r²SCAN predicts that an In atom (bonded to 6 O; 3.88 Å from the defect) at an O vacancy (charge 0; the missing O was bonded to 1 In, 1 Ga and 1 Zn; nearest metals Ga at 1.5 Å, Zn at 1.8 Å, In at 1.8 Å, In at 3.4 Å and Zn at 3.4 Å) in a-InGaZnO4 obtained at a quenching rate of 3 K ps⁻¹ (remark: such values missed their lab check, which had only other elements; a learned potential made the glass) has a ¹¹⁵In nuclear quadrupole coupling constant (C_Q) of 207 MHz and an EFG asymmetry parameter η of 0.51.

LDA predicts that B-doped wurtzite Al0.67Sc0.33N with B on 16.7% of cation sites ((0001) film, -1% epitaxial strain, one Al24Sc16B8N48 SQS supercell) (remark: the same calculation in r2SCAN+rVV10 missed its lab check) has a squared thickness-mode coupling factor k_t² of 16.7 %.

harmonic transition-state theory on rev-vdW-DF2 predicts that CH3NH* → CH3* + NH* on Al-terminated RuAl(100) (remark: this method missed its lab check on barriers) has a log10 of the forward rate coefficient in s⁻¹ at 200 °C of -8.6, a log10 of the forward rate coefficient in s⁻¹ at 300 °C of -4.6, a log10 of the forward rate coefficient in s⁻¹ at 400 °C of -1.8 and a lg(k_rev/s⁻¹) at 300 °C, site-normalised, unit coverages of -6.5.

r2SCAN+rVV10 predicts that the etch step F2(g) → F (on a further Si and a further Si) + F (on the site's neighbour Si), with the surface's Si-Si parted (the first reaction of F2 near the Si-Si dimer bond of (*O)2(*SiF)SiF; O inserted in two of its back bonds) on Si(100)-2×1 with the dangling bond of every dimer atom saturated by one F (simulation box with 1.18 nm² in-plane area) (remark: its k-points omit Γ, so the gap may be too wide) has a highest occupied orbital energy of the initial slab on the absolute vacuum scale of -6.79 eV and a LUMO level of the slab before the etch step (E_vac = 0) of -5.24 eV.

rev-vdW-DF2 gives the band of the O-H stretch of hydrogen-bonded OH bonded to Si (the lower in wavenumber of 2 such; one mode per cell) at the reacting site before the step O-H* + SiMe2(NMe2)2 → O-SiMe(NMe2)2* + CH4 on amorphous SiO2 surface model (OH coverage = 4.1 nm⁻²) (computational cell 1.5 nm² in area) (remark: such values missed their lab check in r2SCAN+rVV10; one small patch, and a learned potential made the glass) a harmonic wavenumber of 3288 cm⁻¹.

detailed balance with unit sticking on RPBE//rev-vdW-DF2 gives CH3 on the Si-terminated PtSi(011) surface (axes b < a < c) (remark: the same calculation in rev-vdW-DF2 missed its lab check on binding energies) a desorption rate constant at 200 °C, log10(k/s⁻¹) of -10.7, a desorption rate constant at 300 °C, log10(k/s⁻¹) of -6.0 and a desorption rate constant at 400 °C, log10(k/s⁻¹) of -2.8.

PBEsol on rescaled r2SCAN geometries gives a self-supporting film (orientation (001), thickness 1.18 nm) of niobium monoarsenide (NbAs) in I41md (asymmetric slab of 8 atomic layers, ordered N adlayer (8.3 atoms/nm²) on the Nb-terminated top surface) (remark: not checked against measurements) a surface binding energy per adsorbed N atom with respect to ½ N2 (negative if favourable, not ZPE-corrected) of -0.85 eV.

r2SCAN ΔSCF on r2SCAN+rVV10 geometries gives a C atom (bonded to 2 H and 2 C) of intact adsorbed EtCOOH on clean C54-TiSi2(001) (adsorbed at a surface density of 0.64 × 10¹⁴ per cm²) (remark: its lab check passed, but had no case like this; the thin slab distorts; the surface is metastable, as it has a lower form; a bond of the surface opens) a C 1s BE (vs. EF, one-point calibration to experiment) of 285.70 eV.

r2SCAN+rVV10 predicts that the reaction HfCp(NMe2)3 → Hf(C5H5)(NMe2)2* + NMe2* (HfCp(NMe2)3 = (cyclopentadienyl)tris(dimethylamido)hafnium) at a full inhibitor layer of ethanol (bound by EtOH → C2H5O* + ½ H2; 4.7 per nm²) on clean Cu(111) (1.48 nm² of surface per supercell) (remark: a surface atom is drawn up, over an unknown barrier; an unconfirmed saddle; includes a rearrangement of the surface; the inhibitors move aside, over an unknown barrier) has a length of the reacting Hf–N bond in the transition-state structure of 3.49 Å, a length of the reacting Hf–Cu bond in the transition-state structure of 3.50 Å and a length of the reacting N–Cu bond in the transition-state structure of 2.62 Å.

transition-state theory on r2SCAN+rVV10 gives tetrakis(dimethylamido)hafnium adsorbed on a full inhibitor layer of (diethylamino)trimethylsilane (bound by SiMe3(NEt2) + H* → SiC3H9* + C4H11N; 2.5 per nm²) on amorphous HfO2 with 6.7 OH per nm² (1.19 nm² cell, gas at 10 Pa) (remark: not checked against measurements; one patch of a glass that a learned potential made; with estimated vibrations) a log10 θeq of the intact molecule at 250 °C, neglecting reactions of -7.6.

rev-vdW-DF2//r2SCAN+rVV10 predicts that the reaction Si-H* + aniline → Si-NHPh* + H2 on β-Si3N4(0001) with 6.0 Si-H and 6.0 NH per nm² (1.50 nm² cell) (remark: r2SCAN+rVV10 missed its lab check on barriers) has an ETS − EIS, with the adsorbed state as initial state (IS) of 2.28 eV and an ETS − E(separated reactants) of 1.68 eV.

HSE06 on r2SCAN geometries predicts that a Ga atom (bonded to 4 O; 3.74 Å from the defect) (the higher in coupling of 2 such) at an O vacancy (charge 0; the missing O was bonded to 3 Ga; nearest metals Ga at 1.4 Å, Ga at 1.7 Å, Ga at 2.1 Å, Ga at 3.5 Å and Ga at 3.5 Å) in amorphous 1:3:2 indium-gallium-zinc oxide (remark: such values missed their lab check; a learned potential made the glass) has a quadrupole interaction constant C_Q of the ⁷¹Ga nucleus of 15.7 MHz.

HISS gives absorbed moisture (a single H2O, molecular or as two -OH groups) in amorphous indium-gallium-zinc oxide with a metal atom ratio of 4:1:1 (mean over sites beside voids, Fermi level at the conduction band minimum, against water vapour) (remark: a learned potential made the glass; not checked against measurements, and a related check on crystals missed; without dispersion) a formation energy (charge 0, as two hydroxyls) of -1.45 eV and a formation energy (charge 0, as a whole molecule) of -0.60 eV.

r2SCAN + Boltzmann transport with a constant relaxation time gives CuS2 in Pa-3 (r2SCAN structure) (remark: this method missed its lab check on Hall coefficients for a constant mean free path) an ordinary RH (295 K, B → 0) of 2.81 ×10⁻¹⁰ m³/C.

HSE06 + one-dimensional multiphonon theory gives C on Ge's site next to interstitial H in diamond-cubic Ge in Fd-3m (net spin 1 μB at charge 0 and 0 μB at charge -1, in a metastable form at charge -1) (remark: from an extrapolated curve; other routes probably dominate; such values missed their lab check badly, and real capture can be far faster) a σp (direct multiphonon, 300 K, q = -1) of 1.8e-15 cm², a σp (direct multiphonon, 150 K, q = -1) of 3.6e-16 cm², a σp (direct multiphonon, 450 K, q = -1) of 3e-15 cm², a hole capture coefficient Cp at 300 K by direct multiphonon capture, initial charge state -1 of 3.4e-08 cm³/s and an activation energy of the hole capture cross section near 300 K for charge state -1 of 0.04 eV.

r2SCAN+rVV10 gives an inhibitor layer of pyridine (bound by pyridine → pyridine*) on Co native oxide surface model: wurtzite CoO(0001), 5.7 OH/nm², all bridging (1.40 nm² supercell, coverage of 0.7 molecules/nm²) (remark: this layer may not form) a projected vdW area of the molecules per unit surface area, overlaps counted once of 0.15, a diameter of the largest gap in the layer of 9.4 Å and a mean vertical distance from the surface to the molecules' topmost atoms of 4.4 Å.

r2SCAN+rVV10 predicts that tetragonal (P42/nmc) Hf0.5Zr0.5O2 with Lu on 3.12% of the cation sites and Ta on 3.12% of the cation sites (stress-free, one quasi-random Hf15Zr15LuTaO64 cell) (remark: this method missed its lab check) has a ΔE vs. Pca2_1 of 51.1 meV per formula unit.

GGA-PBEsol predicts that a single Mo adatom on a single pseudomorphic layer of Co on Ru(0001) (remark: not checked against measurements; the adatom is metastable, as it's lower once it enters or rearranges the surface; it may sink or react before it hops; it's partly embedded in the top layer; the added element's arrangement is assumed) has an adatom migration barrier for hopping in the most favorable direction of 0.706 eV and an energy barrier for the exchange mechanism with a surface atom of 0.697 eV.

r²SCAN predicts that a threefold-coordinated Si atom (O_3≡Si•) near the interface of SiO2 on polar 4H-SiC faces (4.6 Å into the amorphous SiO2 from interface 1, the Si face, (0001), of 4H-SiC against SiO2, total charge 0, reaction: Si-Cl + H2O → Si-OH + HCl) (remark: one path at one site in one model; an end point may not be fully relaxed; a higher saddle may be missing; not checked against measurements) has a forward activation energy of 1.32 eV.

LAK on r2SCAN geometries gives an O atom (bonded to 3 Zn; 2.87 Å from the defect) at interstitial H (charge +1; as a hydroxyl; nearest metals Ga at 2.4 Å, Zn at 2.4 Å, Zn at 2.4 Å, Zn at 2.7 Å and Zn at 2.9 Å) in amorphous gallium-zinc oxide (1:2 Ga:Zn) (remark: such values missed their lab check; a learned potential made the glass; includes a lasting rearrangement of the glass) a ¹⁷O quadrupole coupling constant (C_Q) of 4.52 MHz.

transition-state theory with Eckart tunneling on CCSD(T)//ωB97X-D3(BJ) gives the addition reaction CrO2Cl2 + H2 → Cr(OH)2Cl2 in the gas phase (remark: not checked against measurements; a large T1 diagnostic; needs a change of spin, so may be far slower; may be far slower at low pressure; a path in another spin may be far faster; its basis overbinds saddles with such heavy atoms, so the barrier is probably too low) a log₁₀ k∞ at 100 °C (singlet PES, k∞ in cm³ molec⁻¹ s⁻¹) of -24.9, a log₁₀ k∞ at 200 °C (singlet PES, k∞ in cm³ molec⁻¹ s⁻¹) of -22.6, a log₁₀ k∞ at 300 °C (singlet PES, k∞ in cm³ molec⁻¹ s⁻¹) of -20.9 and a log₁₀ k∞ at 400 °C (singlet PES, k∞ in cm³ molec⁻¹ s⁻¹) of -19.7.

ωB97M-V//ωB97X-D3(BJ) predicts that gaseous SiHCl2SiCl2 (remark: not checked against measurements) has an adiabatic ionization potential of 7.38 eV.

r²SCAN gives InGaZnO4 (R3m) with Al on 11.1% of the Zn sites (1.4×10²¹ cm⁻³) (crystal with Ga and Zn in separate layers, periodic array of neutral dopants, at the undoped r2SCAN lattice, no spin-orbit coupling) (remark: not checked against measurements) a number of conduction-band electrons per donor of 1.

r²SCAN predicts that an O atom (bonded to 1 In and 3 Zn; 3.85 Å from the defect) at an O vacancy holding one H (charge +1; as H on metal; the missing O was bonded to 4 Zn; nearest metals Zn at 1.8 Å, Zn at 1.8 Å, Zn at 2.4 Å, Zn at 2.9 Å and Zn at 3.1 Å) in amorphous indium-zinc oxide (1:5 In:Zn) (remark: such values missed their lab check; a learned potential made the glass) has a ¹⁷O quadrupole coupling constant (C_Q) of 1.93 MHz and an EFG asymmetry parameter η of 0.36.